Simulation summary

monoclinic HfO2 (P21/c), S on O's site next to interstitial O, charge -2, on the O site with 3 Hf at 2.04 to 2.14 Å, atom: S with 5 Hf at 2.40 to 3.07 Å and 9 O at 2.60 to 3.01 Å, part of the defect | r²SCAN ΔSCF (remark: such values missed their lab check, which had only other elements) | S 2p core-level binding energy shift relative to substitutional S on the O site in charge state 0: -0.51 eV | S 2p initial-state CLS vs. S_O (q = 0): -0.45 eV | final-state contribution to the S 2p core-level shift relative to S on the O site in charge state 0: -0.06 eV
2H-MoS2 (P63/mmc), O on S's site next to a vacancy of S, 2H polytype, at the measured lattice, charge 0, atom: S with 3 Mo at 2.40 to 2.43 Å, 3.1 Å from the defect | PBEsol ΔSCF on r²SCAN geometries (remark: such values missed their lab check, which had only other elements) | S 2p binding energy shift with respect to the pristine bulk: 0.01 eV
2H-aluminium nitride, missing Al atom adjacent to a S substitutional on N, charge -2, atom: S with 3 Al at 2.20 to 2.23 Å, part of the defect | r²SCAN ΔSCF (remark: such values missed their lab check, which had only other elements) | S 2p core-level binding energy shift relative to substitutional S on the N site in charge state +1: -2.22 eV | S 2p initial-state CLS vs. S_N (q = +1): -2.14 eV | final-state contribution to the S 2p core-level shift relative to S on the N site in charge state +1: -0.08 eV
monoclinic ZrO2 (P21/c), S on O's site, charge +2, on the O site with 3 Zr at 2.05 to 2.16 Å, atom: S with 1 O at 1.70 Å and 4 Zr at 2.52 to 3.33 Å, part of the defect | r²SCAN ΔSCF (remark: such values missed their lab check, which had only other elements) | S 2p core-level binding energy shift relative to substitutional S on the O site in charge state 0: 3.04 eV | S 2p initial-state CLS vs. S_O (q = 0): 2.92 eV | final-state contribution to the S 2p core-level shift relative to S on the O site in charge state 0: 0.12 eV
bixbyite diindium trioxide (Ia3̄, no. 206), S substitutional on O, charge +2, atom: S with 1 O at 1.68 Å and 3 In at 2.37 to 2.63 Å, part of the defect | r²SCAN ΔSCF (remark: such values missed their lab check, which had only other elements) | S 2p core-level binding energy shift relative to substitutional S on the O site in charge state 0: 2.91 eV | S 2p initial-state CLS vs. S_O (q = 0): 2.79 eV | final-state contribution to the S 2p core-level shift relative to S on the O site in charge state 0: 0.12 eV
2H-WS2 (P63/mmc), N on S's site next to N on S's site, 2H polytype, at the measured lattice, charge 0, atom: S with 3 W at 2.42 to 2.45 Å and 1 N at 2.71 Å, 2.7 Å from the defect | r²SCAN ΔSCF (remark: such values missed their lab check, which had only other elements) | S 2p binding energy shift with respect to the pristine bulk: -0.34 eV | initial-state S 2p binding-energy shift with respect to the pristine crystal: -0.25 eV | screening contribution to the S 2p binding-energy shift with respect to the pristine crystal: -0.09 eV
low quartz (silicon(IV) oxide), S substitutional on O adjacent to a Mg substitutional on Si, charge 0, atom: S with 1 O at 1.74 Å and 1 Si at 2.16 Å, part of the defect | r²SCAN ΔSCF (remark: such values missed their lab check, which had only other elements) | S 2p core-level binding energy shift relative to substitutional S on the O site in charge state 0: 1.65 eV | S 2p initial-state CLS vs. S_O (q = 0): 1.67 eV | final-state contribution to the S 2p core-level shift relative to S on the O site in charge state 0: -0.02 eV
wurtzite zinc monoxide, S substitutional on O adjacent to a N substitutional on O, charge -1, atom: S with 4 Zn at 2.22 to 2.27 Å, part of the defect | HSE06 ΔSCF on r²SCAN geometries (remark: such values missed their lab check, which had only other elements) | S 2p core-level binding energy shift relative to substitutional S on the O site in charge state 0: -0.50 eV
C (Fd-3m), S on C's site next to interstitial H, charge +1, atom: S with 1 H at 1.28 Å and 4 C at 1.71 to 1.80 Å, part of the defect | HSE06 ΔSCF on r²SCAN geometries (remark: such values missed their lab check, which had only other elements) | S 2p core-level binding energy shift relative to substitutional S on the C site in charge state +2: -2.58 eV